Formula & Case & Functional & Remark & Result \\
\hline
GaEt3 adsorbed on fluorinated rutile TiO2(110), with 5.2 terminal F and 5.2 bridging F per nm² & coverage 0.87 per nm², reacted: split into GaC4H10 (on F) and C2H5 (on F), 1 Ga-C bond opened & r2SCAN+rVV10 & a self-trapped state could be lower; the gap nearly closes, so it's sensitive to the cell and method; the surface is metastable, as it has a lower form & shortest Ga(adsorbate)-F(surface) bond length 1.93 Å; shortest C(adsorbate)-F(surface) bond length 1.46 Å \\
GaMe3 adsorbed on GaN(10-10), with one F on each top Ga and one H on each top N & coverage 1.01 × 10¹⁴ cm⁻², molecular state & r2SCAN+rVV10 & at best metastable, as a reacted form is lower in r2SCAN+rVV10 & shortest Ga(adsorbate)-F(surface) bond length 2.29 Å; maximum change in Ga–C bond length upon adsorption 0.018 Å \\